DFT results

With transition-state theory on rev-vdW-DF2//r2SCAN+rVV10, we obtain for the reaction Ru(tmm)(CO)3 → Ru(tmm)(CO)3* (between the inhibitors; Ru(tmm)(CO)3 = tricarbonyl(trimethylenemethane)ruthenium) at a full inhibitor layer of ethanol (bound by EtOH → C2H5O* + ½ H2; 5.9 per nm²) on bare Mo(110) surface (1.54 nm² cell, gas at 10 Pa) (remark: not checked against measurements; from a constrained structure, not a true saddle; the inhibitors move aside, over an unknown barrier; the top may be a constrained point on the way into the layer; with estimated vibrations) a log10(net TOF / s⁻¹) at 150 °C, without competing reactions of -14.7, a log10(net TOF / s⁻¹) at 250 °C, without competing reactions of -12.4 and a log10(net TOF / s⁻¹) at 350 °C, without competing reactions of -10.8.
Calculations on the reaction C5H7O2* + H* → Hacac at a full inhibitor layer of acetylacetone (enol) (bound by Hacac + OH* → C5H7O2* + H2O; 3.3 per nm²) on amorphous HfO2 with 6.7 OH per nm² (1.19 nm² cell) with transition-state theory on optB88-vdW//r2SCAN+rVV10 (remark: r2SCAN+rVV10 missed its lab check on layers' densities and losses; one patch of a glass that a learned potential made; the loss may only thin the layer) yield a log10(net TOF / s⁻¹) at 150 °C, without competing reactions of -10.2, a log10(net TOF / s⁻¹) at 250 °C, without competing reactions of -4.5, a log10(net TOF / s⁻¹) at 350 °C, without competing reactions of -0.7 and a log10(net TOF / s⁻¹) at 450 °C, without competing reactions of 2.0.
Calculations on the reaction PhCOOH → C7H5O2* + H* (by O-H scission; PhCOOH = benzoic acid) on bare Cu(111) (0.88 nm² cell, gas at 10 Pa) with transition-state theory on rev-vdW-DF2//r2SCAN+rVV10 (remark: this method missed its lab check on sticking probabilities; assumes that the H is carried off) yield a log10(net TOF / s⁻¹) at 150 °C, without competing reactions of -0.2, a log10(net TOF / s⁻¹) at 250 °C, without competing reactions of -0.3, a log10(net TOF / s⁻¹) at 350 °C, without competing reactions of -0.3 and a log10(net TOF / s⁻¹) at 450 °C, without competing reactions of -0.2.
With transition-state theory on HSE06-D3(BJ)//r2SCAN+rVV10, we obtain for the reaction [C4H8O]H* + MoO2Cl2 → [C4H8O]MoOCl2(OH)* at a full inhibitor layer of butanal (bound by butanal + H* → C4H9O*; 3.0 per nm²), less one molecule per cell, on hydroxylated ZrO2(-111) in the monoclinic phase, with 4.5 bridging OH/nm² (1.33 nm² cell, gas at 10 Pa) (remark: not checked against measurements; the product can fall back, so it assumes a further step that takes 1 s; with estimated vibrations) a log10(net TOF / s⁻¹) at 250 °C, without competing reactions of -23.1, a log10(net TOF / s⁻¹) at 400 °C, without competing reactions of -17.9 and a log10(net TOF / s⁻¹) at 550 °C, without competing reactions of -14.8.